DFT results

Calculations on the homogeneous gas-phase protolytic reaction between Rh(CH3O)F5 and CH3OH producing Rh(CH3O)2F4 and HF with ωB97X-D3(BJ) yield a r(H-O) for the reacting bond of reactant 2 of 0.96 Å and a MBO of the reacting H–O bond in reactant 2 of 0.98.
Calculations on the gas-phase protolysis NiCp(NO) + HCOOH → Ni(HCOO)(NO) + CpH with ωB97X-D3(BJ) yield a r(H-O) for the reacting bond of reactant 2 of 0.97 Å and a MBO of the reacting H–O bond in reactant 2 of 0.95.
With ωB97X-D3(BJ), we obtain for the reactant complex of the gas-phase protolysis Ta(CH3O)5 + N2H4 → Ta(NH2NH)(CH3O)4 + CH3OH (singlet) a H-O bond distance (bond that forms during the reaction) of 2.02 Å and a Mayer bond order (MBO) of the H–O bond created during the reaction of 0.04.